Relaxed structures from a DFT study of these cases:
- an O vacancy with added H near the interface of monoclinic HfO2(001) on amorphous SiO2
- an O vacancy near the interface of monoclinic HfO2(001) on amorphous SiO2

They can include metastable forms and reference structures, such as a clean host or a free molecule. Learned potentials proposed many of the starting structures, and made any amorphous part.

A periodic cell (HHf50O177Si39, charge +1), relaxed in r2SCAN:
267
Lattice="11.4649 0 0 0.1224 11.5557 0 0 0 26.6217" pbc="T T T"
O 10.546 1.858 0.105
O 2.865 8.653 0.115
O 7.977 8.841 0.073
O 3.465 11.343 0.073
O 0.506 4.11 0.166
O 1.243 6.756 0.236
O 2.76 2.313 0.492
O 9.602 5.371 0.505
O 6.35 6.338 0.518
O 0.584 9.35 0.519
O 7.449 0.15 0.73
Hf 5.668 11.343 0.703
Hf 9.993 9.059 0.962
Hf 7.585 4.533 1.247
Hf 3.104 6.76 1.193
Hf 0.788 2.251 1.269
Hf 9.12 0.825 1.404
Hf 4.712 3.147 1.402
Hf 2.402 10.14 1.547
Hf 11.442 5.559 1.644
O 8.244 2.716 1.746
Hf 6.931 7.904 1.673
O 1.2 0.326 1.785
O 3.627 4.907 1.795
O 5.776 9.537 1.767
O 10.617 7.387 2.03
O 5.467 1.429 2.396
O 10.124 10.692 2.404
O 0.883 3.776 2.606
O 7.806 6.153 2.621
O 3.235 8.333 2.57
O 10.797 1.743 2.749
O 8.57 8.673 2.689
O 3.917 10.933 2.742
O 6.253 4.058 2.783
O 1.677 6.274 2.768
O 8.171 0.597 3.309
O 3.538 2.84 3.275
O 10.338 5.137 3.301
O 5.731 7.453 3.296
O 1.261 9.751 3.28
Hf 0.208 0.004 3.674
Hf 7.132 2.308 3.668
Hf 2.62 4.582 3.74
Hf 4.845 9.3 3.713
Hf 9.465 6.981 3.761
Hf 3.988 1.028 4.05
Hf 8.668 10.321 4.093
Hf 10.852 3.328 4.203
Hf 6.32 5.67 4.207
Hf 1.739 7.949 4.178
O 1.943 0.772 4.409
O 6.649 9.98 4.399
O 8.843 3.054 4.498
O 4.313 5.356 4.505
O 11.228 7.553 4.586
O 5.881 1.309 5.035
O 10.547 10.547 5.048
O 1.316 3.621 5.138
O 3.642 8.246 5.143
O 8.225 5.93 5.188
O 11.152 1.461 5.342
O 4.383 10.707 5.325
O 6.591 3.784 5.371
O 2.047 6.076 5.402
O 8.941 8.395 5.361
O 3.604 2.016 5.921
O 1.356 8.974 5.935
O 8.27 11.276 5.913
O 10.495 4.355 5.995
O 5.939 6.653 6.01
Hf 1.598 1.724 6.307
Hf 6.271 10.95 6.292
Hf 8.473 4.048 6.369
Hf 3.916 6.346 6.383
Hf 10.837 8.613 6.366
Hf 9.896 0.405 6.725
Hf 5.322 2.739 6.729
Hf 0.773 5.052 6.816
Hf 7.698 7.34 6.818
Hf 3.118 9.649 6.752
O 2.142 11.433 7.042
O 8.959 2.217 7.124
O 4.38 4.534 7.146
O 6.714 9.124 7.094
O 11.311 6.848 7.24
O 6.207 1.025 7.652
O 1.658 3.335 7.727
O 10.878 10.265 7.65
O 8.572 5.636 7.801
O 4.002 7.947 7.761
O 0.097 1.276 7.949
O 4.775 10.511 7.925
O 7.012 3.611 7.994
O 2.443 5.907 8.037
O 9.344 8.185 8.026
O 8.819 0.069 8.517
O 4.287 2.428 8.546
O 2.009 9.291 8.507
O 11.164 4.702 8.641
O 6.652 7.021 8.673
Hf 7.91 1.861 8.915
Hf 5.661 8.803 8.949
Hf 1.089 11.103 8.889
Hf 3.326 4.202 8.99
Hf 10.228 6.506 9.088
Hf 4.7 0.59 9.294
Hf 0.163 2.881 9.389
Hf 9.378 9.818 9.373
Hf 7.101 5.197 9.459
Hf 2.493 7.55 9.466
O 2.704 0.249 9.668
O 7.387 9.525 9.723
O 9.634 2.431 9.866
O 5.093 4.88 9.867
O 0.53 7.095 9.925
O 11.262 10.121 10.208
O 6.59 0.834 10.253
O 2.03 3.168 10.313
O 8.969 5.379 10.423
O 4.432 7.729 10.389
O 0.459 0.985 10.549
O 7.334 3.286 10.541
O 5.132 10.228 10.512
O 2.83 5.599 10.639
O 9.687 7.925 10.713
O 4.316 1.607 11.077
O 2.114 8.838 11.107
O 8.965 10.952 11.133
O 11.255 3.846 11.27
Hf 2.311 1.203 11.543
O 6.711 6.106 11.511
Hf 9.217 3.613 11.609
Hf 4.704 5.91 11.643
Hf 7.056 10.455 11.609
Hf 0.114 8.252 11.713
Hf 6.128 2.187 11.804
Hf 10.748 11.532 11.84
Hf 3.858 9.46 11.909
Hf 1.558 4.582 12.043
Hf 8.405 7.018 12.381
O 7.524 8.752 12.363
O 3.026 11.136 12.356
O 5.004 3.846 12.492
O 1.461 6.88 12.578
O 10.992 9.829 12.712
O 9.635 1.651 12.801
O 7.21 0.66 12.882
O 2.538 2.881 12.858
O 4.013 7.7 13.001
O 0.696 0.655 13.145
O 7.604 3.065 13.057
O 9.354 4.925 13.105
O 5.458 10.499 13.09
O 10.473 7.067 13.152
O 3.282 5.386 13.277
O 4.773 1.583 13.616
Si 3.997 3.092 13.557
Si 2.716 6.882 13.597
Si 8.246 1.698 13.658
O 0.478 4.778 13.659
Si 10.593 5.589 13.935
Si 5.029 0.033 14.254
O 8.035 6.919 14.347
O 1.6 9.825 14.259
Si 0.833 11.291 14.469
O 10.786 11.028 15.05
O 3.893 3.526 15.063
O 2.305 7.405 15.074
O 3.927 11.002 15.09
O 8.201 1.671 15.28
O 6.136 0.241 15.398
O 10.426 5.441 15.533
Si 1.593 8.794 15.529
O 8.936 9.108 15.513
O 1.53 0.421 15.709
Si 8.178 7.672 15.751
O 11.5 8.621 15.898
Si 10.331 9.761 15.973
Si 6.888 1.383 16.245
Si 2.896 11.116 16.315
O 5.997 2.74 16.439
O 6.72 7.896 16.389
Si 4.606 3.59 16.498
O 2.4 9.602 16.695
O 4.779 5.167 16.797
O 8.955 6.888 16.968
Si 10.212 5.883 17.068
O 3.524 2.976 17.517
O 10.216 10.288 17.48
O 3.425 0.318 17.572
O 11.516 6.658 17.631
O 4.517 7.731 17.613
O 7.208 0.778 17.708
Si 6.028 8.333 17.766
Si 4.128 6.176 17.895
O 6.274 9.918 17.883
O 2.539 6.017 18.002
O 10.006 4.656 18.15
Si 3.078 1.692 18.371
O 1.5 1.697 18.683
Si 7.026 11.081 18.721
Si 1.165 6.38 18.757
Si 10.059 10.555 19.049
O 6.571 7.691 19.172
O 4.807 5.723 19.292
O 10.743 0.344 19.422
O 8.463 10.658 19.363
Si 10.695 4.356 19.616
O 3.977 1.744 19.696
O 0.645 5.149 19.671
O 1.365 7.686 19.674
Si 0.373 1.453 19.823
O 10.758 9.353 19.892
O 5.97 11.413 19.897
O 10.99 2.813 19.953
Si 6.039 6.437 20.042
O 7.259 5.405 20.235
Si 0.735 8.911 20.491
O 1.821 10.126 20.45
Si 4.821 0.807 20.695
O 9.74 4.865 20.82
O 1.17 1.005 21.188
Si 8.278 5.042 21.435
O 5.81 1.747 21.55
O 5.433 6.822 21.515
O 3.678 0.005 21.557
Si 2.197 11.251 21.57
O 7.718 3.659 22.129
O 5.159 4.21 22.084
O 0.536 8.501 22.056
Si 6.237 3.034 22.394
O 8.288 6.303 22.484
Si 5.062 5.729 22.644
O 1.729 10.629 23.02
O 3.654 5.895 23.377
Si 0.751 9.365 23.4
O 6.121 2.512 23.939
O 6.127 5.855 23.863
Si 7.506 6.679 23.858
O 10.796 9.864 23.972
O 7.178 8.221 24.198
O 10.146 0.776 24.328
O 11.423 3.027 24.458
O 8.297 10.487 24.498
O 3.589 1.54 24.622
O 1.346 8.424 24.586
O 1.952 4.715 24.73
O 10.908 5.554 24.802
Si 9.827 10.836 24.799
Si 3.457 5.243 24.853
Si 4.917 2.444 24.986
O 8.339 6.054 25.082
Si 11.157 1.639 25.204
Si 0.472 4.387 25.169
O 4.383 3.951 25.258
Si 7.311 9.447 25.266
O 1.156 0.995 25.622
Si 9.785 6.249 25.738
O 5.961 10.202 25.695
Si 2.765 1.113 25.959
O 3.816 6.289 26.006
O 10.259 7.755 26.008
Si 1.36 8.274 26.179
O 5.324 1.802 26.43
H 5.7 6.205 26.428
O 9.983 10.819 26.422

A periodic cell (HHf50O177Si39, charge +3), relaxed in r2SCAN:
267
Lattice="11.4649 0 0 0.1224 11.5557 0 0 0 26.6217" pbc="T T T"
O 10.512 1.836 0.097
O 0.537 4.09 0.081
O 2.895 8.657 0.11
O 7.909 8.771 0.076
O 3.467 11.326 0.112
O 1.249 6.75 0.236
O 6.16 4.217 0.315
O 2.801 2.293 0.53
O 9.655 5.295 0.521
O 0.593 9.311 0.521
Hf 5.69 11.391 0.64
O 7.466 0.193 0.651
H 5.309 7.05 0.882
Hf 10.001 9.005 0.947
Hf 3.311 6.752 1.078
Hf 0.793 2.221 1.218
Hf 7.791 4.457 1.227
Hf 9.148 0.757 1.386
Hf 4.748 3.178 1.373
Hf 0.094 5.558 1.583
Hf 2.412 10.108 1.554
Hf 6.831 7.993 1.676
O 1.191 0.298 1.79
O 8.302 2.641 1.793
O 3.652 4.89 1.789
O 5.818 9.665 1.852
O 10.632 7.352 2.013
O 5.474 1.429 2.366
O 7.717 6.152 2.416
O 10.137 10.649 2.413
O 0.906 3.774 2.555
O 3.272 8.343 2.588
O 10.818 1.731 2.735
O 8.559 8.646 2.692
O 6.311 3.989 2.818
O 1.725 6.273 2.773
O 3.865 10.938 2.803
O 3.546 2.832 3.244
O 10.314 5.1 3.224
O 8.163 0.533 3.29
O 1.261 9.725 3.314
O 5.848 7.532 3.429
Hf 7.141 2.252 3.666
Hf 2.617 4.579 3.704
Hf 9.486 6.954 3.697
Hf 0.33 11.537 3.657
Hf 4.823 9.323 3.75
Hf 3.973 1.032 4.028
Hf 10.854 3.32 4.148
Hf 6.31 5.645 4.145
Hf 8.667 10.282 4.09
Hf 1.76 7.92 4.154
O 1.936 0.77 4.415
O 6.644 10.004 4.437
O 8.849 3.025 4.492
O 4.317 5.364 4.476
O 11.22 7.534 4.569
O 5.864 1.28 5.037
O 1.304 3.593 5.111
O 8.207 5.904 5.088
O 10.551 10.514 5.064
O 3.643 8.22 5.171
O 11.139 1.444 5.33
O 6.587 3.756 5.378
O 2.049 6.038 5.403
O 8.932 8.358 5.35
O 4.359 10.68 5.374
O 3.596 1.991 5.939
O 8.276 11.263 5.926
O 10.489 4.363 5.958
O 5.95 6.569 6.035
O 1.371 8.889 6.01
Hf 1.589 1.698 6.28
Hf 8.469 4.037 6.323
Hf 10.832 8.597 6.342
Hf 6.275 10.938 6.286
Hf 3.93 6.329 6.352
Hf 9.9 0.4 6.697
Hf 5.327 2.72 6.702
Hf 0.757 5.027 6.771
Hf 7.688 7.327 6.765
Hf 3.122 9.623 6.772
O 2.088 11.37 7.034
O 8.963 2.223 7.119
O 4.339 4.497 7.124
O 6.683 9.089 7.086
O 11.304 6.821 7.236
O 6.211 1.018 7.657
O 1.653 3.328 7.714
O 10.887 10.254 7.668
O 8.562 5.64 7.756
O 3.993 7.907 7.783
O 0.09 1.277 7.941
O 4.772 10.495 7.946
O 7.007 3.614 7.983
O 2.428 5.894 8.037
O 9.344 8.185 8.004
O 8.835 0.087 8.507
O 4.333 2.43 8.576
O 11.165 4.69 8.653
O 6.658 7.023 8.697
O 2.094 9.294 8.723
Hf 7.908 1.868 8.891
Hf 3.314 4.148 8.941
Hf 5.665 8.789 8.934
Hf 1.078 11.095 8.879
Hf 10.22 6.495 9.047
Hf 4.707 0.575 9.278
Hf 9.376 9.835 9.314
Hf 0.146 2.851 9.36
Hf 7.096 5.183 9.409
Hf 2.468 7.428 9.413
O 2.694 0.335 9.582
O 7.391 9.583 9.667
O 5.054 4.91 9.847
O 9.626 2.425 9.883
O 0.482 7.153 9.948
O 11.271 10.072 10.245
O 6.595 0.846 10.257
O 2.044 3.082 10.291
O 8.958 5.365 10.38
O 0.45 0.953 10.526
O 7.311 3.297 10.528
O 4.357 7.746 10.452
O 5.17 10.219 10.51
O 2.747 5.555 10.638
O 9.567 7.952 10.693
O 4.321 1.511 11.131
O 8.979 10.983 11.093
O 11.275 3.75 11.313
Hf 2.314 1.126 11.505
O 6.683 6.069 11.529
O 2.077 8.464 11.525
Hf 7.092 10.518 11.55
Hf 9.207 3.644 11.595
Hf 4.699 5.878 11.621
Hf 11.315 8.389 11.686
Hf 6.129 2.205 11.795
Hf 10.595 0.077 11.856
Hf 1.607 4.424 11.97
Hf 4.079 9.43 12.003
O 2.869 10.882 12.075
O 7.374 8.757 12.302
Hf 8.303 7.052 12.389
O 4.933 3.829 12.485
O 1.63 7.431 12.486
O 9.633 1.687 12.838
O 10.863 9.932 12.756
O 7.212 0.7 12.879
O 2.523 2.804 12.885
O 7.607 3.11 13.041
O 0.737 0.649 13.13
O 9.438 4.98 13.057
O 4.158 7.69 13.131
O 5.454 10.549 13.086
O 3.176 5.461 13.187
O 10.399 7.224 13.152
O 0.619 5.288 13.426
Si 3.985 3.035 13.583
O 4.771 1.567 13.661
Si 8.232 1.744 13.681
Si 2.817 6.952 13.671
Si 10.612 5.739 13.887
Si 5.055 0.038 14.312
O 8.016 6.938 14.334
O 1.559 9.842 14.271
Si 0.827 11.319 14.49
O 3.871 3.595 15.039
O 2.243 7.415 15.086
O 3.92 10.972 15.059
O 10.787 11.089 15.088
O 8.176 1.715 15.293
O 6.168 0.221 15.431
O 10.532 5.44 15.465
O 8.926 9.143 15.46
Si 1.548 8.828 15.554
O 1.563 0.456 15.692
Si 8.205 7.696 15.746
O 11.46 8.662 15.918
Si 10.295 9.81 15.988
Si 6.88 1.402 16.282
Si 2.908 11.128 16.316
O 5.951 2.735 16.405
O 6.764 7.88 16.412
Si 4.58 3.615 16.497
O 2.391 9.622 16.696
O 4.786 5.185 16.781
O 9.06 6.905 16.891
Si 10.303 5.886 17.025
O 3.474 0.342 17.534
O 3.49 2.988 17.491
O 10.134 10.308 17.491
O 0.17 6.632 17.551
O 4.566 7.747 17.63
O 7.196 0.818 17.744
Si 6.075 8.353 17.785
O 6.323 9.939 17.848
Si 4.199 6.188 17.926
O 10.05 4.699 18.133
O 2.618 6.017 18.07
Si 3.083 1.697 18.364
O 1.508 1.647 18.666
Si 7.019 11.097 18.745
Si 1.216 6.395 18.758
Si 10.036 10.575 19.075
O 6.64 7.736 19.186
O 4.948 5.715 19.272
O 10.733 0.359 19.417
O 8.447 10.694 19.408
Si 10.722 4.384 19.618
O 1.368 7.731 19.632
O 3.987 1.757 19.678
O 0.663 5.188 19.676
Si 0.374 1.458 19.817
O 11.019 2.835 19.904
O 10.748 9.366 19.889
O 5.916 11.377 19.884
Si 6.133 6.472 20.061
O 7.372 5.482 20.299
Si 0.732 8.929 20.484
O 1.806 10.154 20.451
Si 4.805 0.806 20.692
O 9.792 4.861 20.856
O 1.153 1.028 21.195
O 5.832 1.729 21.513
Si 8.339 5.022 21.506
O 5.482 6.847 21.509
O 3.653 0.035 21.565
Si 2.175 11.271 21.582
O 5.194 4.207 21.995
O 0.549 8.491 22.042
O 7.744 3.617 22.116
Si 6.247 3.023 22.355
Si 5.054 5.714 22.582
O 8.349 6.192 22.661
O 1.696 10.638 23.026
O 3.6 5.891 23.215
Si 0.753 9.341 23.395
O 6.087 2.497 23.897
O 6.061 5.792 23.852
Si 7.436 6.596 23.945
O 10.784 9.79 23.982
O 7.129 8.16 24.207
O 10.153 0.702 24.333
O 11.344 2.979 24.416
O 1.784 4.774 24.49
O 8.284 10.421 24.505
O 3.563 1.432 24.604
O 1.361 8.41 24.586
Si 3.315 5.217 24.663
O 10.739 5.48 24.759
Si 9.816 10.768 24.795
Si 4.847 2.431 24.9
O 4.178 3.885 25.012
Si 0.385 4.365 25.078
Si 11.128 1.609 25.196
Si 7.274 9.395 25.249
O 8.169 6.045 25.297
O 1.148 1.052 25.702
O 5.942 10.174 25.698
Si 9.707 6.203 25.755
O 3.624 6.215 25.86
Si 2.782 1.093 25.98
O 10.193 7.702 26.014
Si 1.399 8.248 26.177
O 5.271 1.823 26.376
O 9.968 10.759 26.427

A periodic cell (HHf50O177Si39, charge +2, net moment 1 μB), relaxed in r2SCAN:
267
Lattice="11.4649 0 0 0.1224 11.5557 0 0 0 26.6217" pbc="T T T"
O 10.531 1.865 0.099
O 2.862 8.667 0.126
O 7.97 8.834 0.063
O 3.487 11.364 0.085
O 0.504 4.107 0.18
O 1.25 6.762 0.242
O 9.601 5.364 0.485
O 6.406 6.259 0.513
O 0.578 9.351 0.518
O 2.777 2.313 0.551
O 7.436 0.161 0.726
Hf 5.667 11.319 0.695
Hf 9.995 9.056 0.962
Hf 7.711 4.58 1.228
Hf 3.1 6.773 1.201
Hf 0.761 2.238 1.278
Hf 9.119 0.811 1.395
Hf 4.606 3.111 1.487
Hf 2.396 10.139 1.561
O 8.254 2.729 1.713
Hf 11.461 5.559 1.656
Hf 6.936 7.899 1.657
O 5.772 9.521 1.749
O 1.196 0.322 1.788
O 3.63 4.911 1.803
O 10.608 7.377 2.026
O 5.428 1.417 2.419
O 10.108 10.679 2.404
O 0.876 3.769 2.615
O 7.823 6.119 2.603
O 3.23 8.325 2.579
O 10.785 1.733 2.743
O 6.232 4.042 2.684
O 8.55 8.65 2.687
O 1.671 6.263 2.776
O 3.916 10.91 2.75
O 3.49 2.815 3.241
O 8.158 0.598 3.296
O 10.324 5.124 3.282
O 5.738 7.433 3.266
O 1.25 9.744 3.276
Hf 7.121 2.303 3.657
Hf 4.845 9.283 3.719
Hf 0.322 11.553 3.684
Hf 2.586 4.59 3.767
Hf 9.471 6.978 3.773
Hf 3.98 0.994 4.078
Hf 8.658 10.317 4.098
Hf 10.842 3.32 4.211
Hf 6.303 5.649 4.199
Hf 1.736 7.952 4.193
O 1.935 0.753 4.415
O 6.643 9.969 4.391
O 8.829 3.058 4.474
O 4.305 5.325 4.497
O 11.228 7.537 4.587
O 5.88 1.308 5.032
O 10.541 10.544 5.046
O 1.308 3.618 5.142
O 3.644 8.242 5.143
O 8.212 5.928 5.168
O 11.146 1.46 5.338
O 6.578 3.781 5.329
O 4.382 10.705 5.323
O 2.048 6.07 5.397
O 8.941 8.392 5.354
O 3.595 2.025 5.903
O 1.351 8.973 5.933
O 8.263 11.27 5.904
O 10.483 4.354 5.984
O 5.93 6.646 5.981
Hf 1.588 1.716 6.32
Hf 6.269 10.941 6.303
Hf 8.462 4.044 6.364
Hf 3.913 6.338 6.392
Hf 10.829 8.609 6.377
Hf 9.889 0.4 6.734
Hf 5.316 2.734 6.732
Hf 0.762 5.047 6.833
Hf 7.688 7.333 6.817
Hf 3.114 9.643 6.767
O 2.146 11.431 7.045
O 8.948 2.213 7.109
O 4.383 4.531 7.143
O 6.708 9.116 7.086
O 11.31 6.846 7.24
O 6.197 1.016 7.647
O 10.872 10.257 7.649
O 1.649 3.325 7.727
O 8.564 5.627 7.785
O 3.996 7.936 7.758
O 0.089 1.266 7.946
O 4.771 10.499 7.925
O 7 3.604 7.974
O 2.437 5.894 8.034
O 9.335 8.178 8.018
O 8.81 0.062 8.51
O 4.275 2.417 8.532
O 2.004 9.284 8.506
O 11.156 4.696 8.634
O 6.641 7.011 8.657
Hf 7.902 1.857 8.916
Hf 1.084 11.097 8.899
Hf 3.321 4.195 8.997
Hf 5.655 8.795 8.957
Hf 10.219 6.503 9.095
Hf 4.689 0.583 9.301
Hf 0.156 2.874 9.397
Hf 9.371 9.809 9.382
Hf 7.091 5.191 9.461
Hf 2.487 7.542 9.478
O 2.696 0.243 9.669
O 7.379 9.518 9.72
O 9.626 2.426 9.856
O 5.087 4.87 9.864
O 0.523 7.082 9.927
O 6.583 0.832 10.248
O 11.258 10.118 10.208
O 2.026 3.166 10.312
O 8.965 5.37 10.409
O 4.43 7.724 10.386
O 0.452 0.982 10.55
O 7.327 3.282 10.531
O 5.125 10.225 10.513
O 2.827 5.597 10.64
O 9.681 7.924 10.704
O 4.308 1.607 11.071
O 2.11 8.827 11.107
O 8.959 10.947 11.129
O 11.247 3.839 11.265
O 6.707 6.099 11.498
Hf 2.302 1.201 11.553
Hf 9.21 3.607 11.61
Hf 7.049 10.455 11.613
Hf 4.699 5.901 11.651
Hf 0.107 8.243 11.72
Hf 6.12 2.184 11.806
Hf 10.743 11.527 11.849
Hf 3.856 9.456 11.916
Hf 1.551 4.579 12.051
O 3.019 11.129 12.349
Hf 8.391 7.015 12.393
O 7.512 8.749 12.359
O 4.998 3.845 12.491
O 1.455 6.873 12.584
O 10.981 9.82 12.711
O 9.628 1.65 12.795
O 7.206 0.658 12.878
O 2.535 2.878 12.861
O 7.598 3.062 13.05
O 4.012 7.684 12.993
O 0.693 0.649 13.146
O 9.342 4.924 13.097
O 10.461 7.062 13.148
O 5.451 10.5 13.091
O 3.273 5.377 13.279
O 4.771 1.584 13.61
Si 3.993 3.093 13.563
Si 2.712 6.875 13.602
Si 8.241 1.696 13.659
O 0.462 4.769 13.654
Si 10.58 5.585 13.934
Si 5.026 0.035 14.259
O 8.012 6.912 14.346
O 1.6 9.825 14.259
Si 0.831 11.29 14.478
O 10.782 11.021 15.048
O 3.897 3.526 15.068
O 2.31 7.407 15.075
O 3.919 11.014 15.091
O 8.198 1.671 15.278
O 6.136 0.243 15.397
O 10.416 5.445 15.53
Si 1.597 8.796 15.532
O 8.941 9.09 15.495
O 1.524 0.422 15.716
Si 8.164 7.669 15.752
O 11.504 8.617 15.897
Si 10.328 9.749 15.969
Si 6.887 1.383 16.249
Si 2.894 11.121 16.323
O 5.999 2.741 16.442
O 6.71 7.917 16.385
Si 4.61 3.593 16.506
O 2.403 9.604 16.696
O 4.778 5.169 16.805
O 8.93 6.873 16.966
Si 10.194 5.876 17.068
O 3.528 2.977 17.524
O 10.198 10.27 17.475
O 3.426 0.321 17.579
O 11.489 6.659 17.64
O 4.507 7.733 17.612
O 7.207 0.775 17.71
Si 6.016 8.337 17.768
Si 4.111 6.18 17.892
O 6.258 9.921 17.903
O 2.52 6.022 17.982
O 9.994 4.639 18.137
Si 3.082 1.696 18.38
O 1.503 1.7 18.689
Si 7.024 11.083 18.73
Si 1.15 6.371 18.752
Si 10.054 10.544 19.044
O 6.563 7.68 19.168
O 4.773 5.732 19.302
O 10.749 0.328 19.407
O 8.461 10.656 19.368
Si 10.687 4.338 19.6
O 3.979 1.748 19.709
O 0.638 5.129 19.656
O 1.354 7.666 19.684
Si 0.367 1.444 19.817
O 10.975 2.797 19.949
O 10.75 9.342 19.892
O 5.98 11.43 19.915
Si 6.022 6.431 20.035
O 7.231 5.384 20.226
Si 0.725 8.898 20.49
O 1.815 10.109 20.455
Si 4.814 0.805 20.708
O 9.728 4.855 20.801
O 1.159 0.994 21.187
Si 8.266 5.031 21.411
O 5.434 6.819 21.519
O 5.782 1.737 21.602
Si 2.188 11.242 21.565
O 3.79 11.551 21.56
O 7.71 3.656 22.129
O 5.148 4.207 22.118
O 0.523 8.495 22.061
Si 6.234 3.033 22.411
O 8.284 6.301 22.456
Si 5.064 5.735 22.651
O 1.721 10.629 23.024
O 3.663 5.909 23.405
Si 0.751 9.36 23.397
Si 7.518 6.682 23.829
O 6.133 5.869 23.872
O 6.145 2.54 23.976
O 10.8 9.85 23.997
O 7.202 8.225 24.183
O 10.175 0.773 24.326
O 11.438 3.042 24.46
O 8.302 10.505 24.501
O 1.354 8.42 24.587
O 3.617 1.591 24.673
O 2.002 4.692 24.793
O 10.953 5.568 24.811
Si 9.836 10.84 24.8
Si 3.492 5.27 24.884
Si 4.95 2.487 25.029
O 8.366 6.051 25.049
Si 11.163 1.655 25.203
Si 0.504 4.389 25.182
Si 7.319 9.452 25.248
O 4.444 4.002 25.327
O 1.17 1.046 25.666
Si 9.803 6.256 25.711
O 5.964 10.201 25.684
Si 2.78 1.135 25.986
O 3.85 6.329 26.029
O 10.263 7.756 26.009
Si 1.362 8.281 26.177
H 5.768 6.185 26.402
O 9.974 10.825 26.43
O 5.362 1.881 26.492
